compound & space group & system & theory & computed band gap [eV] \\
\hline
K$_{2}$PdSe$_{2}$ & #71 & start: HSE06 & GW (G0W0@HSE06) & 2.4 \\